Calculated properties

With RPA@r2SCAN, we obtain for CsGaPH (space group P3m1) a formation energy of -0.45 eV/atom. With LAK, we obtain for V3Nb3Pt2 (space group R32) (remark: doubtful: it includes the strain energy of another functional's geometry) a formation energy of -0.44 eV/atom. With TM, we obtain for MgIrP (space group P-6m2) a formation energy of -0.42 eV/atom. Calculations on AlAsSe3 (space group C2/m) with r2SCAN+D3(BJ) yield a formation energy of -0.48 eV/atom. With hybrid DFT (HSE06), we obtain for BeCdHg3Te5 (space group P1) a formation energy of -0.37 eV/atom. Measurements on LaSi2 (I41/amd) find a formation enthalpy of -44.4 kcal/mol, or -0.642 eV/atom (298 K). With DFT-PBEsol, we obtain for α-ThSi2-type LaSi2 (space group I41/amd) a formation energy of -0.73 eV/atom. With rSCAN, we obtain for Ta3NbNi4Ga4 (space group P-43m) (remark: doubtful: it includes the strain energy of another functional's geometry) a formation energy of -0.40 eV/atom. Calculations on CsK3Ag2Sb2 (space group Pm) with DFT-PBEsol yield a formation energy of -0.37 eV/atom. Calculations on LaYCu2Se4 (space group P-3m1) with DFT (r2SCAN) yield a formation energy of -1.32 eV/atom. With DFT-PBEsol, we obtain for PtAu2 (space group Cmcm) a formation energy of 0.06 eV/atom. Calculations on TaTi2SiC4 (space group P3m1) with hybrid DFT (HSE06) yield a formation energy of -0.18 eV/atom. Calculations on TaNb3BC3 (space group Cm) with DFT-PBEsol yield a formation energy of -0.25 eV/atom. With r2SCAN+D3(BJ)-ATM, we obtain for ZnVO3 (space group Cmcm) a formation energy of -2.22 eV/atom. Calculations on SnSiGe3O9 (space group C2) with hybrid DFT (HSE06) yield a formation energy of -1.80 eV/atom. With DFT (r2SCAN), we obtain for CaLaGa4 (space group Imm2) a formation energy of -0.63 eV/atom. Calculations on Cu2Sn (space group Fd-3m) with rMS-RPBEl yield a formation energy of 0.01 eV/atom. With TPSS, we obtain for WNi3Cu2 (space group P4/mmm) (remark: doubtful: it includes the strain energy of another functional's geometry) a formation energy of 0.04 eV/atom. With hybrid DFT (HSE06), we obtain for NbCo4Ga (space group F-43m) a formation energy of 0.36 eV/atom. Calculations on SrAg2Sn3 (space group P6/mmm) with PBEsol+SOC (remark: doubtful: it includes the strain energy of another functional's geometry) yield a formation energy of -0.25 eV/atom. With DFT-PBEsol, we obtain for Zr4TiMoN6 (space group P3m1) a formation energy of -1.63 eV/atom. With WC, we obtain for AgSc2In (space group Pmmm) a formation energy of -0.43 eV/atom. Calculations on RbLuTe2 (space group R-3m) with AM05 yield a formation energy of -1.35 eV/atom. With hybrid DFT (HSE06), we obtain for Cs2AgCl (space group R3m) a formation energy of -0.95 eV/atom. With DFT (r2SCAN), we obtain for MgTaCu2 (space group P4/mmm) a formation energy of 0.05 eV/atom. Calculations on Zr4Se3S (space group I4mm) with DFT-PBEsol yield a formation energy of -1.38 eV/atom. With SevenNet-0 (machine-learned potential), we obtain for HfZr3V4Sn4 (space group Amm2) (remark: doubtful: it relaxed to a cell whose proportions differ from the given one's by over 8%) a formation energy of -0.29 eV/atom. Calculations on Ta4Co3 (space group P6/mmm) with TPSS yield a formation energy of -0.18 eV/atom. With DFT (r2SCAN), we obtain for Mg2Sn4Bi3As (space group Cm) a formation energy of 0.02 eV/atom. Calculations on SrAl2S2Se2 (space group Cccm) with r2SCAN+D4 yield a formation energy of -1.61 eV/atom. With DFT (LDA), we obtain for Pb4Ge3Sn (space group P3m1) a formation energy of 0.28 eV/atom. Calculations on Mg2AsP3 (space group C2) with DFT (LDA) yield a formation energy of -0.34 eV/atom. Calculations on BaAsH (space group P21/m) with PBEsol+D3 yield a formation energy of -0.87 eV/atom.